According to transition-state theory on r²SCAN+rVV10, the etch step (*O)SiF3 + HF(g) + HF(g) → *OH + HF(g) + SiF4(g) (HF breaking the last Si-O back bond, with a second HF as the proton's relay; once the site has reacted with 2 HF) on amorphous SiO2 with 4.1 F per nm² (at the Si that starts bonded to F at 1.56, F at 1.57, F at 1.57 and O at 1.60 Å, whose 1.60 Å bond breaks, 1.45 nm² cell) (remark: this method missed its lab check on barriers; one patch of a glass that a learned potential made; one site of one small amorphous model; the surface is metastable, as it has a lower form) has a base-10 logarithm of the first-order rate constant in s⁻¹ for reaction of the adsorbed reactant at 25 °C of -5.4, a base-10 logarithm of the first-order rate constant in s⁻¹ for reaction of the adsorbed reactant at 250 °C of 1.4 and a base-10 logarithm of the first-order rate constant in s⁻¹ for reaction of the adsorbed reactant at 600 °C of 5.0.